ScZrNi (space group Cm)
functional: r²SCAN
formation energy: -0.29 eV per atom